Simulation summary

Crystal & Space group & System & Functional & Result & experiment \\
\hline
monoclinic ScTi$_2$O$_5$ & C2/c & - & DFT (PBEsol) & formation energy per atom -3.23 eV/atom & - \\
BaGeSi3O9 & P-6c2 & (10-12) surface & r2SCAN meta-GGA & surface energy σ 1.28 J m-2 & - \\
Ge(SO4)2 & C2/c & - & a fit to the RPA's screening (on r²SCAN's bands) & screening wave vector 1.41 Å⁻¹ & - \\
orthorhombic Bi$_3$GaO$_6$ & Cmc2$_1$ & - & HSE06 hybrid DFT & electronic dielectric constant 4.94; lowest zone-center optical phonon frequency -74 cm^-1; frequency of the highest optical mode at the Γ point (LO–TO splitting included) 711 cm^-1 & - \\
orthorhombic Nb$_4$SiC$_2$ & Cmcm & - & r2SCAN meta-GGA & cell volume per atom 13.7 Å^3/atom & - \\
NiAs-type aluminum phosphide & P6$_3$/mmc & - & HSE06 hybrid DFT & formation energy per atom -0.45 eV/atom & AlP (F-43m): formation enthalpy -166.5 kJ/mol (single crystal, 298 K) \\
cubic BaZn & Pm$\bar{3}$m & - & r2SCAN meta-GGA & cell volume per atom 34.0 Å^3/atom & - \\
Ba11Cd8Bi14 & C2/m & (401) surface & DFT (PBEsol) & surface energy σ 0.47 J m-2 & - \\